Computed values

## MgO(100) (clean surface), O atom (bonded to H and C, and to Mg of the surface; donating an H bond to O) of intact adsorbed iPrOH, coverage 0.71 × 10¹⁴ cm⁻²
r2SCAN ΔSCF on r2SCAN+rVV10 geometries results
remark: not checked against measurements
ΔE_B(O 1s) relative to O bonded to H and C in the free 2-propanol molecule: -1.37 eV
initial-state part of the O 1s shift (relative to O bonded to H and C in gaseous iPrOH): 0.14 eV
final-state (screening) part of the O 1s shift (relative to O bonded to H and C in gaseous iPrOH): -1.51 eV

## isolated Zr adatom on Al(110)
r2SCAN+rVV10 results
remark: this method missed its lab check on barriers; the adatom is metastable, as it's lower once it enters or rearranges the surface
E_a for hopping along the second-fastest diffusion direction: 2.260 eV
E_a for exchange with a surface atom: 0.200 eV

## c-BN, chlorine-on-nitrogen substitution, charge-neutral
DFT (r2SCAN) results
off-center displacement of Cl: 0.02 Å

## amorphous In2O3, O atom (bonded to 4 In; 3.71 Å from the defect) at an O vacancy with one H 2.1 Å away (charge -1; as H on metal; the missing O was bonded to 3 In; the metals nearest to the vacant site are In at 1.6 Å, In at 1.8 Å, In at 2.1 Å, In at 3.6 Å and In at 3.8 Å)
LAK on r2SCAN geometries results
remark: such values missed their lab check; a learned potential made the glass; it may ionize in a larger cell; metals trap two of the electrons, and in HSE06 such forms are almost never as stable as charge +1; the sign means little, as η is near 1
¹⁷O quadrupolar coupling constant C_Q: -2.82 MHz